DFT results

polar orthorhombic (Pca21) ZrO2 with Sc on 6.25% of the cation sites and compensating vacancies on 1.56% of the O sites, clamped to the polar phase's (111) plane at -3% biaxial strain, in its own lowest orientation, one quasi-random Zr30Sc2O63 cell; r2SCAN+rVV10; Q_Bader(Sc), mean: 2.11 e; Q_Bader(Zr), mean: 2.68 e; Q_Bader(O), mean: -1.34 e
Sc-substituted Pbca Hf0.5Zr0.5O2 (antipolar orthorhombic), Sc/(all cations) = 6.25%, compensating O vacancy site fraction = 1.56%, in-plane cell vectors of the polar phase's (111) plane scaled by -1% biaxial strain, own orientation of lowest energy, one special quasi-random Hf15Zr15Sc2O63 cell; r2SCAN+rVV10; Q_Bader(Sc), mean: 2.11 e; Q_Bader(Hf), mean: 2.72 e; Q_Bader(Zr), mean: 2.69 e; Q_Bader(O), mean: -1.35 e
HfO2, tetragonal, S.G. P42/nmc, cation sites 6.25% Sc and 6.25% Nb, zero stress, one Hf28Sc2Nb2O64 special quasirandom structure (SQS); r2SCAN+rVV10; Q_Bader(Sc), mean: 2.14 e; Q_Bader(Hf), mean: 2.74 e; Q_Bader(Nb), mean: 2.85 e; Q_Bader(O), mean: -1.35 e
Sc,Nb co-doped antipolar orthorhombic Pbca ZrO2 with 3.12% Sc and 3.12% Nb on the cation sites, zero stress, one Zr30ScNbO64 special quasirandom structure (SQS); r2SCAN+rVV10; Q_Bader(Sc), mean: 2.14 e; Q_Bader(Zr), mean: 2.69 e; Q_Bader(Nb), mean: 2.88 e; Q_Bader(O), mean: -1.34 e
monoclinic HfO2, space group P21/c, doped with scandium (6.25% of cation sites) and containing 1.56% compensating oxygen vacancies, in-plane cell vectors of the polar phase's (111) plane scaled by 0% biaxial strain, own orientation of lowest energy, one special quasi-random Hf30Sc2O63 cell; r2SCAN+rVV10 (remark: the monoclinic phase is strongly distorted); Q_Bader(Sc), mean: 2.12 e; Q_Bader(Hf), mean: 2.73 e; Q_Bader(O), mean: -1.37 e
polar orthorhombic (Pca21) Hf0.5Zr0.5O2 with Sc on 12.5% of the cation sites and compensating vacancies on 3.12% of the O sites, (001) film, in-plane biaxial strain -2%, a single quasi-random Hf14Zr14Sc4O62 configuration; r2SCAN+rVV10 (remark: the polar phase is strongly distorted); Q_Bader(Sc), mean: 2.12 e; Q_Bader(Hf), mean: 2.72 e; Q_Bader(Zr), mean: 2.68 e; Q_Bader(O), mean: -1.36 e
Sc,Ta co-doped antipolar orthorhombic Pbca ZrO2 with 12.5% Sc and 12.5% Ta on the cation sites, zero stress, one Zr24Sc4Ta4O64 special quasirandom structure (SQS); r2SCAN+rVV10; Q_Bader(Sc), mean: 2.13 e; Q_Bader(Zr), mean: 2.69 e; Q_Bader(Ta), mean: 3.04 e; Q_Bader(O), mean: -1.33 e